Computed values

Calculations on gaseous RuH2(PF3)4 (10 Pa diluted in 100 Pa N2) with unimolecular rate theory on CCSD(T)//PBE0-D3(BJ) (remark: the same calculation in ωB97M-V missed its lab check on main-group rates) yield a log10 of an upper bound on the total one-step unimolecular decomposition rate in s⁻¹ at 200 °C of -1.1 and a log10 of an upper bound on the total one-step unimolecular decomposition rate in s⁻¹ at 300 °C of 2.2.

With unimolecular rate theory on PBE0-D3(BJ), we obtain for gaseous RhCl(CO)2 (10 Pa diluted in 100 Pa N2) (remark: the same calculation in ωB97M-V missed its lab check on main-group rates; faster routes may be missing) a log10 of an upper bound on the total one-step unimolecular decomposition rate in s⁻¹ at 100 °C of -13.1, a log10 of an upper bound on the total one-step unimolecular decomposition rate in s⁻¹ at 200 °C of -6.4, a log10 of an upper bound on the total one-step unimolecular decomposition rate in s⁻¹ at 300 °C of -2.0 and a log10 of an upper bound on the total one-step unimolecular decomposition rate in s⁻¹ at 400 °C of 1.1.

Calculations on gaseous CH3CH2N(CH3)CH3 (10 Pa diluted in 100 Pa N2) with unimolecular rate theory on r²SCAN-D4//PBE0-D3(BJ) (remark: the same calculation in ωB97M-V missed its lab check on main-group rates) yield a log10 of an upper bound on the total one-step unimolecular decomposition rate in s⁻¹ at 100 °C of -19.2, a log10 of an upper bound on the total one-step unimolecular decomposition rate in s⁻¹ at 200 °C of -10.8, a log10 of an upper bound on the total one-step unimolecular decomposition rate in s⁻¹ at 300 °C of -5.4, a log10 of an upper bound on the total one-step unimolecular decomposition rate in s⁻¹ at 400 °C of -1.7 and a lower bound on the temperature at which the total one-step unimolecular decomposition rate reaches 0.01 s⁻¹ of 390 °C.